Calculated properties

hybrid DFT (HSE06) run on NaAu3ZrTe4 (Ima2) finished: calculated energy gap = 0.58 eV
PBE0 run on MnGeF4 (C2/c) finished: calculated energy gap = 5.11 eV
M06-HF run on PtMgO3 (P6_322) finished: calculated energy gap = 10.66 eV
hybrid DFT (HSE06) run on FeLuSr2O6 (Fm-3m), (001) biaxial strain, ε∥ = +2%, ε⊥ = 0 (remark: not the ground state) finished: calculated energy gap = 1.39 eV
vdW-DF2 run on CrSiO3 (Pmma), spins 120° spiral finished: calculated energy gap = 1.13 eV
M06-SX run on Y4N2STeSe (P-1), ordered, space group P-1, 80% unlike pairs finished: calculated energy gap = 2.41 eV
DFT-PBEsol run on CoMn2Ge (P4/mmm), (001) biaxial strain, ε∥ = +3%, ε⊥ = 0 finished: calculated energy gap = 0.00 eV
HSEsol run on Ta2Pb2BaO8 (R3m) finished: calculated energy gap = 4.82 eV
HSE12s run on BiBaSeS (R3m) finished: calculated energy gap = 0.00 eV
DFT-PBEsol run on LaNiO2 (P4/mmm), +2.4% uniaxial strain along [001], other dimensions held finished: calculated energy gap = 0.00 eV
DFT (r2SCAN) run on Cd4S3Te (C2/m) finished: calculated energy gap = 0.00 eV
DFT-PBEsol run on GaInSc2O6 (R3), uniaxial ε_[11-20] = +1.5%, ε⊥ = 0 finished: calculated energy gap = 3.11 eV
PBE0 run on As2Se3 (C2/m), +2% uniaxial strain along [010] finished: calculated energy gap = 1.56 eV; vs observed: unstrained As2Se3 (amorphous): optical gap 1.75 eV (approximate)
hybrid DFT (HSE06) run on Ga2In2SbTe3 (Imm2) finished: calculated energy gap = 0.00 eV
rev-vdW-DF2 run on SbBSe (R-3m) finished: calculated energy gap = 0.00 eV
hybrid DFT (HSE06) run on HgCd3S4 (Amm2), (010)-plane biaxial strain: +1.5% finished: calculated energy gap = 1.66 eV
DFT (r2SCAN) run on BaZrO3 (I4/mcm) finished: calculated energy gap = 3.72 eV; vs observed: BaZrO3 (cubic perovskite, Pm-3m): band gap 5.3 eV
rev-vdW-DF2 run on PtSnVS6 (P3m1) finished: calculated energy gap = 0.00 eV
HSE12s run on AlFeOsTi (F-43m), (001)-plane biaxial strain: +1.2% finished: calculated energy gap = 0.00 eV
DFT-PBEsol run on AlIrO4 (I4_1md), uniaxial ε_[110] = +2%, ε⊥ = 0 finished: calculated energy gap = 0.00 eV
GW (G0W0 from r2SCAN) run on nickel(II) niobate (P4_2/mnm) finished: calculated energy gap = 3.06 eV; vs observed: NiNb2O6 (columbite-type orthorhombic, Pbcn): band gap 2.2 eV
RS-DDH run on MnBeO2 (I-42d) (remark: not the ground state) finished: calculated energy gap = 3.34 eV
DFT (r2SCAN) run on ZrUCsTe5 (Pmma), under +0.75% shear between [001] and [010] finished: calculated energy gap = 0.00 eV
r2SCAN+rVV10 run on ZnPbTe2 (I-42d) finished: calculated energy gap = 0.87 eV